Simulation summary

According to rev-vdW-DF2, AlH2(N(CH3)2) adsorbed on Al-terminated θ-CuAl2(001) (remark: some starts fell apart, so it may be short-lived) has a shortest Al(adsorbate)–Al(surface) bond length of 2.61 Å, a shortest N-Al distance (adsorbate N, surface Al) of 2.02 Å, a shortest H-Al distance (adsorbate H, surface Al) of 1.77 Å, an Al–N bond length in the adsorbate of 1.95 Å, a r$_{max}$(C–N), adsorbate-internal bonds of 1.49 Å and a r$_{max}$(Al–H), adsorbate-internal bonds of 1.74 Å.
According to rev-vdW-DF2, Al(CH3CH(CH2)CH3) adsorbed on Al-terminated Al3Ta(110) has a shortest Al(adsorbate)–Al(surface) bond length of 2.60 Å, a shortest Al-Ta distance (adsorbate Al, surface Ta) of 2.65 Å, an Al–C bond length in the adsorbate of 1.98 Å and a longest C-C bond length in the adsorbate of 1.54 Å.